Computed values

| formula | space group | case | functional | largest principal value of the lattice thermal conductivity tensor at 300 K (HSE06, phonon BTE) [W/m·K] | isotropic average of κ_l at 300 K in the absence of isotopic disorder (HSE06 Boltzmann transport calculation) [W/m·K] | relative contribution of four-phonon processes to the scattering of heat-carrying modes at 300 K, from the Boltzmann transport equation with HSE06 [%] | phonon MFP at 50% of cumulative κ_L at 300 K from the HSE06 Boltzmann transport equation [nm] | a-axis lattice thermal conductivity at 300 K (BTE, HSE06) [W/m·K] | κ_lat along the b axis at 300 K from the phonon Boltzmann equation in HSE06 [W/m·K] |
|---|---|---|---|---|---|---|---|---|---|
| defect chalcopyrite zinc thiogallate | I-4, tetragonal | temperature: 300 | hybrid DFT (HSE06) | 19.31 | 16.25 | 8.0 | 179.7 | 13.90 | 13.90 |